At the SevenNet-l3i5 (machine-learned potential) level, Zr2ScNaO6 (space group I-42m) (remark: without LO-TO splitting) shows a highest-frequency Γ mode without LO–TO splitting of 804 cm⁻¹.

At the PBEsol level, Hf2N2O (space group C2/c) (biaxially strained by -3% in the (001) plane, cell otherwise fixed) shows an E_strain of 46.33 meV atom⁻¹ and a mean in-plane normal stress in the tension-positive convention of -21.30 GPa.

According to LDA, TiAs (titanium arsenide) (space group P6_3/mmc) (-1% uniaxial strain parallel to [1-100]) has an average DOS within approximately ±0.2 eV of the Fermi level of 0.402 states/eV per atom, an E_strain of 0.779 meV atom⁻¹ and a uniaxial stress σ (positive in tension) of -1.567 GPa.

According to rSCAN, CSi3 (space group P3m1) has a V/N of 15 Å³/atom.

At the WC level, Pt2GeSi (space group P2_1/m) shows an average DOS within approximately ±0.2 eV of the Fermi level of 0.261 states/eV per atom.

According to HSEsol, YBO3 (yttrium borate) (space group Pnma) (pressurized to 3 GPa) has a calculated band-gap energy of 6.5 eV.

According to PBEsol, ZrSc2As2Se2 (space group Pmmm) (under biaxial strain of +1.5% in the (010) plane) has a lattice constant a of 5.415 Å, a b-axis lattice constant of 5.331 Å, a cell length c of 5.446 Å, a mass density of 5.164 g/cm3, a mean NN distance of 2.672 Å and a minimum distance from Se to its nearest neighbors of 2.666 Å.

According to r²SCAN, Al2Ga3N5 (space group R3m) has a CBM effective mass of 0.23 m_e.

At the PBE level, rock-salt ZrC (space group Fm-3m) shows a lattice constant a of 4.702 Å, a mass density of 6.596 g/cm3 and a mean NN distance of 2.351 Å. As measured, it has a = 4.698 Å (face-centred cubic) and a density of 6.6 g/cm³ (cubic, 293 K).

According to MACE-MPA-0 (machine-learned potential), SrPI (space group I4mm) (remark: without LO-TO splitting) has a highest-frequency Γ mode without LO–TO splitting of 402 cm⁻¹.

According to SCAN, Hf4Al2CN (space group P-3m1) has a calculated band-gap energy of 0.0 eV.

At the r²SCAN level, GeSi7 (space group Pmm2) (under +3% shear between [100] and [010]) shows a CBM effective mass of 0.27 m_e.